| formula | space group | system | theory | result |
|---|---|---|---|---|
| B2PrRh2 | Fddd | (111) slab | RPBE | adsorption energy of N by RPBE -1.32 eV |
| AuIr3Rh6 | P4/mmm | (001) slab | RPBE | adsorption energy of N by RPBE 0.12 eV; adsorption energy of O by RPBE 0.74 eV; adsorption energy of N less that of O by RPBE -0.61 eV |
| GeLaRu | P4/nmm | (001) slab | RPBE | adsorption energy of N by RPBE -0.13 eV |
| AmC2Fe | Amm2 | (111) slab | RPBE | adsorption energy of N by RPBE -0.24 eV |
| B2CoDyRu2 | Cmmm | (010) slab | RPBE | adsorption energy of N by RPBE -1.55 eV |
| B4Ru5Y2 | Fmmm | (010) slab | RPBE | adsorption energy of N by RPBE -1.48 eV |
| Ir2OsRh2 | C2/m | (112) slab | RPBE | adsorption energy of N by RPBE -0.46 eV; adsorption energy of O by RPBE 0.35 eV; adsorption energy of N less that of O by RPBE -0.81 eV |
| Sm2Pd2Pb | P4/mbm | (201) surface | RPBE | adsorption energy of N by RPBE 0.16 eV |
| C2NiU2 | I4/mmm | (110) slab | RPBE | adsorption energy of N by RPBE -1.25 eV |
| Ir2Ni2OsPt | P4/mmm | (103) slab | RPBE | adsorption energy of N by RPBE -0.45 eV; adsorption energy of O by RPBE 0.35 eV; adsorption energy of N less that of O by RPBE -0.80 eV |
| W2MoC3 | R32 | (11-20) surface | RPBE | adsorption energy of N by RPBE -0.92 eV |
| La2PdRu | Amm2 | (001) slab | RPBE | adsorption energy of N by RPBE -0.18 eV |
| α-WB | I41/amd | (001) surface | RPBE | adsorption energy of N by RPBE -0.81 eV; adsorption energy of O by RPBE -0.41 eV; adsorption energy of N less that of O by RPBE -0.40 eV |
| As2Ir2La | P4/nmm | (100) slab | RPBE | adsorption energy of N by RPBE 0.00 eV; adsorption energy of O by RPBE -0.83 eV; adsorption energy of N less that of O by RPBE 0.83 eV |
| B2LaOs2 | Fddd | (111) slab | RPBE | adsorption energy of N by RPBE -0.90 eV |
| BaPdZn | P6_3/mmc | (10-12) slab | RPBE | adsorption energy of N by RPBE 0.65 eV |
| AlIr2Y2 | C2/c | (11-1) slab | RPBE | adsorption energy of N by RPBE -0.73 eV |
| AlRu2Th2 | C2/c | (010) slab | RPBE | adsorption energy of N by RPBE -1.62 eV |
| PuNi3-type Ir3Y | - | (0001) slab | RPBE | adsorption energy of N by RPBE -0.54 eV; adsorption energy of O by RPBE -0.94 eV; adsorption energy of N less that of O by RPBE 0.40 eV |
| W4TcP5 | C2 | (100) surface | RPBE | adsorption energy of N by RPBE -0.01 eV |
| BaSi | Pnma | (101) slab | RPBE | adsorption energy of N by RPBE -0.97 eV |
| CeNi2Si2 | I4/mmm | (112) slab | RPBE | adsorption energy of N by RPBE -0.44 eV |
| Ir3Zn | Imm2 | (010) slab | RPBE | adsorption energy of N by RPBE -0.16 eV; adsorption energy of O by RPBE 0.57 eV; adsorption energy of N less that of O by RPBE -0.73 eV |
| LaLiSn | Pnma | (101) slab | RPBE | adsorption energy of N by RPBE -1.55 eV |